First-principles data

HSE06-D3(BJ)//r2SCAN+rVV10 with a ωB97M-V cluster correction predicts that the reaction O-GeH3* + H2O → O-GeH2(OH)* + H2 (co-reactant's ligand exchange; following O-H* + Ge2H6 → O-GeH3* + GeH4; the grafted Ge is bonded to one O of the surface; GeH3 = germyl) on α-cristobalite SiO2(101) surface with 4.9 single silanol groups/nm² (simulation box cross-sectional area: 1.63 nm2) (remark: r2SCAN+rVV10 missed its lab check on barriers) has a barrier height ΔE‡ referenced to the adsorbed reactant state of 2.09 eV, a transition-state energy relative to the separated reactants of 1.41 eV and a reverse energy barrier from the product state before desorption of 2.03 eV.
ωB97M-V//r2SCAN+rVV10 gives the ligand transfer F* + Si(CH3)3(NMe2) → NMe2* + SiF(CH3)3, which hands NMe2 to a top Hf atom (originally bonded to 5 F and 3 O) on fluorinated m-HfO2(-111), F areal density 18.3 × 10¹⁴ cm⁻² (periodic surface cell, 1.31 nm² in area) (remark: r2SCAN+rVV10 missed its lab check on barriers; a lower path may exist; the starting site has a lower form; the surface is metastable, as it has a lower form) an intrinsic barrier from the adsorbed state of 1.24 eV, a transition-state energy relative to the separated reactants of 0.53 eV, a transition-state energy relative to the adsorbed products of 0.75 eV and an overall barrier including desorption (largest rise from any state to a later one) of 1.24 eV.